DFT results

At the DFT-HSE06 level, orthorhombic Sc2Se3 (Fddd) (uniaxial [001] strain of +3%, laterally clamped) shows a theoretical minimum vertical band gap of 1.526 eV. When unstrained Sc2Se3 (Fddd) is measured, the band gap is 2.13 eV.
At the DFT (LDA) level, tetragonal Al3PBi2 (P4/mmm) (remark: doubtful: it includes the strain energy of another functional's geometry) shows a formation energy from the elements of 0.1 eV per atom.
At the DFT-r2SCAN level, tetragonal Ti2ZrNbO8 (P422) shows a maximum spin magnetic moment on a single atom of 0.764 Bohr magnetons.
At the DFT-PBEsol level, monoclinic Al4N3P (Cm) shows a G_VRH of 77.18 GPa, a VRH-averaged elastic modulus E of 197.8 GPa, an optical transition energy (median) of 6.335 eV, an isotropic Poisson ratio (VRH) of 0.282 and a hardness (Vickers, empirical estimate) of 11.65 GPa.
According to DD-r2SCANH, rhombohedral FeKF6 (R-3) has a theoretical band gap of 5.0 eV.
According to r2SCAN+rVV10, HfNi4S4 (I-42m) has a D(E) averaged from about 0.2 eV below to about 0.2 eV above EF of 0.815 states/eV per atom.
At the GW (G₀W₀@HSE06) level, monoclinic BiAg2SbO4 (C2) (constrained to the K2BiSbO4 lattice) shows a theoretical band gap of 2.5 eV.
According to LAK, orthorhombic CIN (Pmmn) (at a pressure of 1.5 GPa) has an electron effective mass of 0.82 mₑ.
According to DFT-PBEsol, monoclinic Hg3Cd3Se5Te (C2/m) (constrained to the Zn3Hg3Se5Te lattice) has a D(E) averaged from about 0.4 eV below to about 0.4 eV above EF of 0.324 states/eV per atom.
At the HSE06+D3(BJ) level, monoclinic Pt2SnSe6 (C2/m) (uniaxial [010] strain of +1%, laterally clamped) shows a theoretical minimum vertical band gap of 1.517 eV.
At the r2SCAN-L level, rhombohedral SbGaN2 (R-3m) shows a D(E) averaged from about 0.2 eV below to about 0.2 eV above EF of 0.133 states/eV per atom.
According to DFT-HSE06, hexagonal CdNiCe (P-62m) (remark: doubtful: it includes the strain energy of another functional's geometry) has a formation energy from the elements of -0.3 eV per atom.
At the DFT-PBEsol level, monoclinic Ni3Pt3FeMn (C2/m) shows a bulk elastic modulus of 229 GPa.
At the DFT-HSE06 level, tetragonal IrMoTiO9 (P4mm) (remark: doubtful: the cell isn't fully relaxed) shows a mean atomic volume of 15 A^3/atom.
According to PBEsol+D3(BJ), In2Al3AsBi4 (R3m) has a mean atomic volume of 31 A^3/atom.
At the DFT-HSE06 level, trigonal ScInB2N4 (P3m1) (constrained to the InAlB2N4 lattice) shows an onset energy of strong light absorption (abs. coeff. 10/μm) of 4.217 eV, a R at 589 nm of 17.45 %, a n at 589 nm of 2.435, an extinction coefficient k at 589 nm of 0.000, a n at 193 nm of 2.429 and an extinction coefficient k at 193 nm of 0.878.
At the PET-OMat-S (machine-learned potential) level, tetragonal Fe5USi3 (P4/mmm) shows a G_VRH of 115.4 GPa, a VRH-averaged elastic modulus E of 285.6 GPa, a single-crystal elastic constant C11 of 324.9 GPa, a single-crystal elastic constant C12 of 92.04 GPa, a single-crystal elastic constant C13 of 116.8 GPa and a single-crystal elastic constant C33 of 329.1 GPa.
At the DFT-r2SCAN level, UCuAs2 (P4/nmm) (+1% biaxial strain in the (001) plane) shows a D(E) averaged from about 0.2 eV below to about 0.2 eV above EF of 0.684 states/eV per atom, a spin polarization around the Fermi energy of 79.32 %, an elastic strain energy of 2.164 meV/atom and a mean in-plane stress σ∥ (positive = tensile) of 1.751 GPa.
According to TASK, tetragonal Bi2Sb4O8BrCl (I4/mmm) (constrained to the In2Sb4O8BrCl lattice) has an electron effective mass of 0.32 mₑ.
According to LDA (VWN), tetragonal Pt3Zr (I4/mmm) has a D(E) averaged from about 0.2 eV below to about 0.2 eV above EF of 0.448 states/eV per atom and a Fermi-surface average of vF of 4.140 10⁵ m/s.
At the SevenNet-0 (machine-learned potential) level, rhombohedral Sc2NaAsO6 (R3) shows a bulk elastic modulus of 123 GPa.
According to MACE-MPA-0 (machine-learned potential), monoclinic YBa5O6 (C2/m) has a bulk elastic modulus of 58 GPa.
At the GW (G₀W₀@HSE06) level, triclinic Al2GaScN4 (P1) shows a theoretical band gap of 5.1 eV.
At the DFT-PBEsol level, Ba2CaNAs (P4/mmm) shows a mean atomic volume of 28 A^3/atom.
According to DFT-r2SCAN, Y2Co2CIn2 (C2/m) (at 2.5 GPa) has a D(E) averaged from about 0.2 eV below to about 0.2 eV above EF of 0.567 states/eV per atom.
At the MACE-MPA-0 (machine-learned potential) level, tetragonal In2CoIr (P4/mmm) shows a mean atomic volume of 16 A^3/atom.
At the DFT-r2SCAN level, rhombohedral ZnPd2FeSc4 (R-3m) shows a D(E) averaged from about 0.2 eV below to about 0.2 eV above EF of 0.561 states/eV per atom, a G_VRH of 45.88 GPa, a VRH-averaged elastic modulus E of 120.8 GPa, a single-crystal elastic constant C11 of 171.5 GPa, a single-crystal elastic constant C12 of 85.32 GPa and a single-crystal elastic constant C13 of 76.44 GPa.
According to DFT-PBEsol, orthorhombic FeSr2BaO5 (Immm) (magnetic ordering: ferromagnetic) (remark: doubtful: the k-mesh, or the interpolation on it, may be too coarse) has a net magnetization of 0.3 Bohr magnetons per atom.
At the DFT-HSE06 level, rhombohedral Cd7SSe5Te (R3m) shows a theoretical band gap of 0.0 eV.
At the SevenNet-l3i5+D3(BJ) (machine-learned potential) level, rhombohedral Al2CF2 (R-3m) (remark: doubtful: it relaxed to a cell whose proportions differ from the given one's by over 8%) shows a formation energy from the elements of -1.7 eV per atom.
At the DFT-r2SCAN level, tetragonal zircon VBiO4 (I41/amd) ((001) in-plane biaxial strain of -2.4%) shows a harmonic average of the effective mass of holes over crystal directions of 0.690 mₑ, an elastic strain energy of 11.78 meV/atom and a mean in-plane stress σ∥ (positive = tensile) of -5.439 GPa.
According to DFT-HSE06, hexagonal Cu15Pt (P-6m2) has a formation energy from the elements of 0.0 eV per atom.